formula  space group  method  bulk modulus [GPa]
rhombohedral HfMoOsV₃  R3m, No. 160  r²SCAN  226
tetragonal CaNa₄Pd₁₅  P4/mmm, No. 123  r²SCAN  110